Calculated properties

Within PBE0, zinc germanium nitride [R3m] (-0.8% biaxial strain in the (0001) plane, indexed on the ordered cell) is found to have a theoretical widest gap near the Fermi level of 1.257 eV and a theoretical gap between filled and empty levels of 1.257 eV. In the lab, unstrained ZnGeN2 (orthorhombic, Pna21) shows a band gap of 3.3 eV (direct).
A neutral In vacancy in LiInSnO4 [Pmc21] (28-atom cell) was studied in PBE0 (remark: doubtful), where its theoretical widest gap near the Fermi level equals 1.100 eV.